LiCSO3F3 (P21/c) by r2SCAN+rVV10 → maximum phonon frequency 1363 cm^-1, maximum longitudinal phonon frequency at the Gamma point 1363 cm^-1, mean vibrational frequency 520 cm^-1, Debye temperature θ_D from the average phonon frequency 998 K, max. phononic bandgap width 258 cm^-1, phonon zero-point energy E_ZP 96.8 meV/atom
BiInNi2Hf2 (I-42d) by r2SCAN (remark: signs depend on the cell's orientation) → e14 0.21 C m⁻², e36 0.22 C m⁻²